Calculated properties

According to transition-state theory on HSE06-D3(BJ)//r²SCAN+rVV10 with a ωB97M-V cluster correction, the etch step (*Si)SiH2Cl + HF(g) + H2O(g) → *SiH + H2O(g) + SiH2ClF(g) (HF breaking the last Si-Si back bond, with H2O as the proton's relay) on Si(111):H (1 H per top Si) (cell area 1.15 nm²) (remark: r2SCAN+rVV10 missed its lab check on barriers) has a log10 of the elementary-step rate constant in s⁻¹ from the adsorbed state at T = 25 °C of -7.9, a log10 of the elementary-step rate constant in s⁻¹ from the adsorbed state at T = 250 °C of -0.2 and a log10 of the elementary-step rate constant in s⁻¹ from the adsorbed state at T = 600 °C of 3.8.
At the transition-state theory on rev-vdW-DF2//r²SCAN+rVV10 level, the reaction GeH2* → Ge* + H2(g) (elimination from an adsorbed fragment; the group's H leaves with one of its own H atoms) bridging neighbouring atoms of two dimers in one row (Ge and Ge) on otherwise H-terminated Si(001)-(2×1) with a top layer of Ge (2.36 nm² supercell) (remark: not checked against measurements; a lower path may exist) shows a log k (base 10, s⁻¹), 400 °C of 3.5, a log k (base 10, s⁻¹), 600 °C of 5.9, a log k (base 10, s⁻¹), 800 °C of 7.4 and a log k (base 10, s⁻¹), 1000 °C of 8.5.
At the transition-state theory on ωB97M-V//r²SCAN+rVV10 level, the reaction O-Hf(NEtMe)3* + H2O + H2O → O-Hf(NEtMe)2(OH)* + HNEtMe + H2O (co-reactant's ligand exchange; following O-H* + Hf(NEtMe)4 → O-Hf(NEtMe)3* + HNEtMe; the grafted Hf is bonded to one O and one OH of the surface) on hydroxylated α-cristobalite SiO2(101) with 4.9 single silanols per nm² (1.63 nm² supercell) (remark: r2SCAN+rVV10 missed its lab check on barriers; the products lie above the transition state) shows a log10 k_ads→TS (k in s⁻¹) at 100 °C of 6.0, a log10 k_ads→TS (k in s⁻¹) at 200 °C of 7.1, a log10 k_ads→TS (k in s⁻¹) at 300 °C of 7.8 and a log10 k_ads→TS (k in s⁻¹) at 400 °C of 8.3.
According to transition-state theory on HSE06-D3(BJ)//r²SCAN+rVV10 with a ωB97M-V cluster correction, the reaction Cl* + H* → HCl(g) (recombinative desorption) with one atom from each of two neighbouring top atoms that aren't dimerised (GeH-Cl and GeH-H) on Ge(001)-2×1, otherwise covered with H, at −1.5% in-plane strain (2.48 nm² supercell) (remark: r2SCAN+rVV10 missed its lab check on barriers; a lower path may exist) has a log k (base 10, s⁻¹), 300 °C of -5.9, a log k (base 10, s⁻¹), 400 °C of -3.0 and a log k (base 10, s⁻¹), 500 °C of -0.9.